Simulation summary

r²SCAN gives tetragonal Ge1 La2 Pd3 Sn4 (#115) a mean Bader basin volume (La) of 24.1 Å³, a mean Bader basin volume (Pd) of 23.1 Å³, a mean Bader basin volume (Sn) of 23.1 Å³ and a mean Bader basin volume (Ge) of 22.3 Å³.
r²SCAN predicts that cubic Cl1 F3 Sn2 (#198) has a mean Bader basin volume (Sn) of 24.3 Å³, a mean Bader basin volume (Cl) of 28.9 Å³ and a mean Bader basin volume (F) of 14.2 Å³.
r²SCAN gives NiAs-type IrSb a mean Bader basin volume (Ir) of 20.2 Å³ and a mean Bader basin volume (Sb) of 18.9 Å³.
r2SCAN+rVV10 predicts that rhombohedral Cu3 Nb1 S1 Te3 (#160) has a mean Bader basin volume (Cu) of 15.6 Å³, a mean Bader basin volume (Nb) of 15.0 Å³, a mean Bader basin volume (Te) of 35.5 Å³ and a mean Bader basin volume (S) of 26.5 Å³.
r2SCAN+rVV10 gives trigonal Ag1 Bi1 Cl6 Sr1 (#163) a mean Bader basin volume (Ag) of 20.2 Å³, a mean Bader basin volume (Sr) of 18.9 Å³, a mean Bader basin volume (Bi) of 20.4 Å³ and a mean Bader basin volume (Cl) of 32.2 Å³.
r²SCAN predicts that orthorhombic F3 I1 Pb2 (#63) has a mean Bader basin volume (Pb) of 25.1 Å³, a mean Bader basin volume (I) of 49.9 Å³ and a mean Bader basin volume (F) of 15.3 Å³.
r2SCAN+U predicts that CsCeF4 (Pnma) has a mean Bader basin volume (Cs) of 31.9 Å³, a mean Bader basin volume (Ce) of 16.9 Å³ and a mean Bader basin volume (F) of 14.4 Å³.
r²SCAN predicts that orthorhombic S1 Se2 Y3 (#71) has a mean Bader basin volume (Y) of 15.9 Å³, a mean Bader basin volume (Se) of 31.2 Å³ and a mean Bader basin volume (S) of 27.8 Å³.
r²SCAN gives tetragonal Ni2 Sr1 Zn2 (#139) a mean Bader basin volume (Sr) of 17.7 Å³, a mean Bader basin volume (Ni) of 18.1 Å³ and a mean Bader basin volume (Zn) of 16.4 Å³.
r²SCAN gives hexagonal Al3 Ca1 Ni2 (#191) a mean Bader basin volume (Ca) of 13.3 Å³, a mean Bader basin volume (Ni) of 23.1 Å³ and a mean Bader basin volume (Al) of 12.4 Å³.
r²SCAN gives rhombohedral Cl12 Ni1 Sc7 (#148) a mean Bader basin volume (Ni) of 26.2 Å³, a mean Bader basin volume (Sc) of 11.1 Å³ and a mean Bader basin volume (Cl) of 29.6 Å³.
r²SCAN gives tetragonal In4 La5 Zn1 (#123) a mean Bader basin volume (La) of 26.2 Å³, a mean Bader basin volume (Zn) of 27.0 Å³ and a mean Bader basin volume (In) of 35.7 Å³.